DFT results

Y15MoO32 (130) in Cm
functional: r²SCAN
remark: perhaps lowered by a distortion
surface energy: 0.97 J/m2

AsSe2 (111) in C2/m
functional: r2SCAN+rVV10
surface energy: 0.32 J/m2

CuBa2O2Br (10-11) in R-3m
functional: r2SCAN+rVV10
surface energy: 0.66 J/m2

InCd2CuS4 (110) in I-42m
functional: r²SCAN
surface energy: 0.49 J/m2

Ca2InN in Cmcm, (150) surface
functional: LDA
surface energy: 0.74 J/m2

silver titanate (010) in C2/c
functional: r²SCAN
surface energy: 0.75 J/m2

Al9Co3Y2 (110) in Cmcm, NM calculation
functional: r²SCAN
surface energy: 1.68 J/m2

Ga9Rh2Sc3 (001) in Immm
functional: r²SCAN
surface energy: 1.19 J/m2

Sn4Cu3SrO12 (301) in Im-3
functional: r²SCAN
remark: may be polar
surface energy: 1.50 J/m2

lutetium stannate (211) in Fd-3m
functional: r2SCAN+rVV10
remark: may be polar
surface energy: 2.14 J/m2

AlAg2BSe4 (110) in I-4
functional: r²SCAN
surface energy: 0.52 J/m2

SnGaY2 (10-1) in P2_1/m
functional: GGA-PBEsol
surface energy: 0.92 J/m2

europium(III) iodide (010) in Cmcm
functional: r2SCAN+rVV10
surface energy: 0.12 J/m2

IrZrHf (112) in Pnma
functional: r²SCAN
surface energy: 1.98 J/m2

PbCuTm (20-23) in P6_3mc
functional: r²SCAN
surface energy: 1.27 J/m2

Ga4BaO7 (001) in C2/c
functional: r²SCAN
surface energy: 1.04 J/m2

Zr2PtAl3 in R-3m, (10-11) surface
functional: r²SCAN
surface energy: 1.86 J/m2

Pt2Ni3 (102) in P-1
functional: r²SCAN
surface energy: 1.83 J/m2

Heusler AlNbNi2 (110), NM calculation
functional: r²SCAN
surface energy: 2.09 J/m2

Hf6CuN4 (110) in Cmcm
functional: r²SCAN
surface energy: 2.30 J/m2

Nb2Ta3Ti (010) in Cmmm
functional: r²SCAN
surface energy: 2.30 J/m2

Zr8Sn4CN3 in P-3m1, (10-11) surface
functional: r²SCAN
surface energy: 1.47 J/m2

weberite-type calcium pyroantimonate (013)
functional: r²SCAN
remark: may be polar
surface energy: 1.73 J/m2

beryllium diphosphide (110) in I4_1/amd
functional: r²SCAN
surface energy: 1.07 J/m2

Sn3Au8Sr3 (010) in Pnnm
functional: r²SCAN
surface energy: 0.69 J/m2

AlFeTb (100) in Amm2
functional: r²SCAN
surface energy: 1.56 J/m2

Nb4PtCo2Se12 (20-1) in C2/m, NM calculation
functional: r2SCAN+rVV10
surface energy: 0.19 J/m2

beta-copper pyrovanadate (001)
functional: r²SCAN
surface energy: 0.65 J/m2

GaFe (11-20) in R-3m
functional: r²SCAN
surface energy: 1.38 J/m2

V5B6 in Cmmm, (131) surface
functional: r²SCAN
surface energy: 3.21 J/m2

nickel monosilicide (110) in Pmmn, NM calculation
functional: r²SCAN
surface energy: 0.97 J/m2

barium metavanadate (001) in C222
functional: r²SCAN
surface energy: 0.56 J/m2